Calculations on Al7Au2Ca3 (space group R-3m) with DFT (r2SCAN) yield a Ca 3d contribution to N(EF) in states per eV per Ca atom of 0.41, an Au 5d contribution to N(EF) in states per eV per Au atom of 0.073 and an Al 3p contribution to N(EF) in states per eV per Al atom of 0.33.

Calculations on TiAgKBr6 (space group P-31c) with r²SCAN+rVV10 yield an E above hull of 57 meV per atom, a cohesive energy of 3.23 eV per atom and a density of 3.94 g/cm^3.